At the r2SCAN level, SrMgO2 (P3121) (on the lattice of BaMgO2) shows a mean distance to the closest neighbouring atom of 2.141 Å and a ⟨dNN⟩ (Sr site, 4-fold coordination) of 2.605 Å.
According to r2SCAN, CdAlAsS (R3m) (on the lattice of CdAlSbS) has a mean distance to the closest neighbouring atom of 2.491 Å and a ⟨dNN⟩ (As site, 4-fold coordination) of 2.620 Å.
At the PBEsol level, CaYIr4 (F-43m) (+3% biaxial strain in the (001) plane, other dimensions held) shows a mean distance to the closest neighbouring atom of 2.831 Å, a minimum distance from Ca to its nearest neighbors of 3.122 Å and a distance from Ca to its farthest first-shell neighbor of 3.308 Å.
According to HSE06, ZnIn2ZrN4 (I-4) (on the lattice of ZnSc2ZrN4) has a mean distance to the closest neighbouring atom of 2.071 Å and a ⟨dNN⟩ (In site, 4-fold coordination) of 2.133 Å.
According to HSE06, LaTiBiO6 (P312) (on the lattice of LaZrBiO6) has a mean distance to the closest neighbouring atom of 2.073 Å and a ⟨dNN⟩ (Ti site, 6-fold coordination) of 2.001 Å.
At the r2SCAN level, YbNi2Si2 (I4/mmm) (+1.5% biaxial strain in the (100) plane, other dimensions held) shows a mean distance to the closest neighbouring atom of 2.443 Å, a minimum distance from Yb to its nearest neighbors of 3.057 Å and a distance from Yb to its farthest first-shell neighbor of 3.143 Å.
According to r2SCAN, TaZrN2 (P-62m) (on the lattice of TaNbN2) has a mean distance to the closest neighbouring atom of 2.219 Å and a ⟨dNN⟩ (Zr site, 6-fold coordination) of 2.234 Å.
At the HSE06 level, La2FeAlO6 (I4/m) (+3% biaxial strain in the (001) plane, other dimensions held) (remark: not the ground state) shows a mean distance to the closest neighbouring atom of 2.053 Å, a minimum distance from Fe to its nearest neighbors of 1.985 Å and a distance from Fe to its farthest first-shell neighbor of 2.069 Å.
According to r2SCAN, La2PtCu (Amm2) (-3.6% biaxial strain in the (100) plane, other dimensions held) has a mean distance to the closest neighbouring atom of 2.910 Å, a minimum distance from Cu to its nearest neighbors of 2.815 Å and a distance from Cu to its farthest first-shell neighbor of 3.060 Å.
According to r2SCAN, ditungsten nitride (P63/mmc) (+1.6% biaxial strain in the (0001) plane, other dimensions held) has a mean distance to the closest neighbouring atom of 2.200 Å, a minimum distance from N to its nearest neighbors of 2.200 Å and a distance from N to its farthest first-shell neighbor of 2.200 Å.
According to r2SCAN, TiSi3C4 (Amm2) (+2.25% uniaxial strain along [010], other dimensions held) has a mean distance to the closest neighbouring atom of 1.918 Å, a minimum distance from Si to its nearest neighbors of 1.901 Å and a distance from Si to its farthest first-shell neighbor of 1.966 Å.
At the r2SCAN+rVV10 level, 2H-WTe2 (P63/mmc) (+2% uniaxial strain along [0001], other dimensions held) shows a mean distance to the closest neighbouring atom of 2.728 Å, a minimum distance from Te to its nearest neighbors of 2.728 Å and a distance from Te to its farthest first-shell neighbor of 2.728 Å.
According to r2SCAN, ScZrNi2 (Fm-3m) (on the lattice of ScZrRu2) has a mean distance to the closest neighbouring atom of 2.794 Å and a ⟨dNN⟩ (Ni site, 8-fold coordination) of 2.794 Å.
According to HSE06, ordered Sc0.5Ga0.5N (Amm2) (on the lattice of ScInN2) has a mean distance to the closest neighbouring atom of 2.148 Å and a ⟨dNN⟩ (Ga site, 6-fold coordination) of 2.266 Å.
At the r2SCAN level, CsNa2RhCl6 (R-3) (on the lattice of CsAg2RhCl6) shows a mean distance to the closest neighbouring atom of 2.550 Å and a ⟨dNN⟩ (Na site, 6-fold coordination) of 2.776 Å.
At the r2SCAN level, Al2S2Se (Cc) (remark: doubtful: two programs disagree under PBEsol) shows a mean distance to the closest neighbouring atom of 2.251 Å, a lattice constant a of 11.41 Å and a ⟨dNN⟩ (Al site, 4-fold coordination) of 2.318 Å.